DFT results

[HSE06] Ni6CoFe [Cmcm]: calculated band gap Eg = 0.00 eV
[HISS] InPtSr(001) [P213], 10.5 Å thick layer (remark: doubtful: it includes the strain energy of another functional's geometry): E_surf = 0.78 J/m²
[PBEsol] AlRuBa2O6 [Fm-3m], neutral Ba vacancy (V_Ba), 30 atoms/cell (remark: not the ground state; doubtful: the moment doesn't fit the electron count, so bands are partly filled on this k-mesh): density of states within about 0.4 eV of the Fermi energy = 0.397 states/eV per atom, spin polarization ratio near the Fermi energy = 37.09 %, total spin magnetic moment of the cell = 6.369 Bohr magnetons, maximum spin magnetic moment on a single atom = 1.145 Bohr magnetons
[PBEsol] Ga5Co2La(100) [Immm], 9.9 Å thick layer: density of states within about 0.2 eV of the Fermi energy = 0.649 states/eV per atom
[PBEsol] delafossite CuYO2 [R-3m], Cd-for-Y substitution (Cd_Y), sublattice concentration 1/7: total spin magnetic moment of the cell = 1 Bohr magnetons, maximum spin magnetic moment on a single atom = 0.103 Bohr magnetons
[HSE06] Cu3Sr2Se2O2 [I4/mmm], neutral Se vacancy (V_Se), 36 atoms/cell (remark: doubtful: a missing or small moment may come from starting with too little spin, or none): density of states within about 0.4 eV of the Fermi energy = 0.160 states/eV per atom
[PBEsol] InNaGe2O6 pyroxene, S-for-O substitution (S_O) (2-fold site), sublattice concentration 1/24: substitution energy = 2.80 eV
[PET-OMat-S (machine-learned potential)] NiPdPt2Fe2Mn4 [I4mm]: enthalpy of formation = -0.14 eV/atom
[MACE-MPA-0 (machine-learned potential)] Ni2V4P3(010) [Amm2], 5.2 Å thick layer: E_surf = 1.87 J/m²
[SevenNet-0 (machine-learned potential)] ZnGa2SnN4 [I-4], neutral O interstitial, 40-atom cell, from the pure elements: E_form = 1.28 eV
[PBEsol] IrWHf2O8 [Cmmm], neutral Hf vacancy (V_Hf), vs. pure elements, 24 atoms/cell: E_form = 7.81 eV
[r2SCAN] Bi3Rh6Te8Se [P1], pair in the far arrangement: cell length a = 9.635 Å, b lattice parameter = 9.631 Å, c-axis length = 9.658 Å, shortest Se···Se pair distance d_min = 5.721 Å